DFT results

r2SCAN gives an O atom (neighbours Ga at 1.91 Å (which has 3 O), Zn at 1.95 Å (3 O), Zn at 2.06 Å (4 O), Zn at 2.14 Å (4 O); 2.7 Å from the defect) at an O vacancy (charge +1; the missing O was bonded to 2 Ga and 3 Zn; nearest metals Ga at 1.6 Å, Zn at 2.3 Å, Zn at 2.4 Å, Ga at 2.4 Å and Zn at 2.4 Å) in low-density amorphous structure of InGaZnO4 at 5.53 grams per cubic centimetre (remark: a learned potential made the glass; this form is never the stable one in HSE06) a site-projected s spin magnetisation (PAW sphere) of 0.009 electrons and a p contribution to the atom's net spin in its projector augmented-wave (PAW) sphere of 0.065 electrons.